r2SCAN+rVV10 predicts that Ta at the Co position in L12 CoPt3 (on 1 of 8 sublattice sites) has a DOS within ~0.4 eV of EF of 0.767 states/eV per atom, a spin polarization near the Fermi level of -12.08 % and a largest local spin magnetic moment μ_spin of 2.339 μ_B.
r2SCAN+rVV10 predicts that a neutral Y-on-Ni antisite in YNi2Zn3 (#191) (36 atoms/cell) has a DOS within ~0.4 eV of EF of 0.528 states/eV per atom.